First-principles data

Q: What does r2SCAN give for rock salt ZrC?
A: The Poisson's ratio (Voigt–Reuss–Hill average) is 0.200, the polycrystalline longitudinal elastic wave velocity v<sub>l</sub> is 8.395 km s⁻¹, the transverse sound velocity v<sub>t</sub> of the polycrystalline aggregate is 5.142 km s⁻¹ and the elastic Debye temperature θ<sub>D</sub> is 717.2 K.
Experimentally, it has a Poisson's ratio of 0.196 (cubic, polycrystal, 293 K), a longitudinal speed of sound of 8.24 km/s (298 K) and a Debye temperature of 587 K (diffraction).

Task: estimate the AM05 result for rock-salt CaO (Fm-3m).
Answer: Poisson's ratio (Voigt–Reuss–Hill average) 0.211, polycrystalline longitudinal elastic wave velocity v<sub>l</sub> 8.058 km s⁻¹, transverse sound velocity v<sub>t</sub> of the polycrystalline aggregate 4.877 km s⁻¹ and elastic Debye temperature θ<sub>D</sub> 670.2 K
In experiments on it, the Poisson's ratio is 0.22 (polycrystal, 273 K), the longitudinal speed of sound is 8.12 km/s (rock salt, polycrystal), the transverse speed of sound is 4.928 km/s (rock salt, 298 K, Hill average of single-crystal constants, pulse ultrasonics) and the Debye temperature is 674.9 K (rock salt, 298 K, from elastic constants, Hill average, pulse ultrasonics).

Task: estimate the PBEsol result for TiCr2 (Fd-3m).
Answer: Poisson's ratio (Voigt–Reuss–Hill average) 0.337, polycrystalline longitudinal elastic wave velocity v<sub>l</sub> 7.027 km s⁻¹, transverse sound velocity v<sub>t</sub> of the polycrystalline aggregate 3.482 km s⁻¹ and elastic Debye temperature θ<sub>D</sub> 495.2 K

Q: What does PBEsol give for Pb<sub>2</sub>SeS (P4/mmm, #123) (3 + 3 superlattice)?
A: The Poisson's ratio (Voigt–Reuss–Hill average) is 0.273, the polycrystalline longitudinal elastic wave velocity v<sub>l</sub> is 3.480 km s⁻¹, the transverse sound velocity v<sub>t</sub> of the polycrystalline aggregate is 1.943 km s⁻¹ and the elastic Debye temperature θ<sub>D</sub> is 214.7 K.